Calculated properties

r²SCAN with HSE06 band edges run on indium titanate (In2TiO5) [Pnma], O_i center finished: ZPL position for electron capture by a center of charge -1 = 1.85 eV, d_FC (electron capture, initial charge state -1) = 1.31 eV, mean phonon energy E_ph for capture of an electron by the -1 charge state = 61 meV, lower bound to the Huang-Rhys S factor for electron capture at a centre in charge state -1 = 21.6, configuration-coordinate crossing-point barrier for electron capture by the -1 charge state = 0.05 eV
r2SCAN run on (0001)-oriented MoNiP8 surface [P-31c], terminated by a half-occupied layer of Ni over P finished: work function = 4.7 eV